First-principles data

chalcopyrite CuGaTe2 in I-42d by MACE-MPA-0+D3(BJ) (machine-learned potential) => ΔHf -0.2 eV/atom [experimental value: formation enthalpy = -168.2 kJ/mol]
Ba3Ga2 in C2/c by PET-OMat-S (machine-learned potential) => ΔHf -0.3 eV/atom
FeCoNi3 in Cm by GGA-PBEsol => ΔHf 0.0 eV/atom
Sc2CuAuGa2 in Pmc21 by GGA-PBEsol => ΔHf -0.7 eV/atom
monazite-type SrSeO4 by r²SCAN => ΔHf -1.9 eV/atom [experimental value: formation enthalpy = -1152.7 kJ/mol (single crystal, 298.15 K, derived via ionic enthalpies, possible systematic error, solution calorimetry and solubility)]
HfNi6Si6 in P6/mmm by r²SCAN => ΔHf -0.5 eV/atom
Sc2Ge2Se5 in Cm by PET-OMat-S (machine-learned potential) => ΔHf -1.0 eV/atom
ordered LaIn0.5Ga0.5 in P4/mmm by r2SCAN+rVV10+SOC => ΔHf -0.6 eV/atom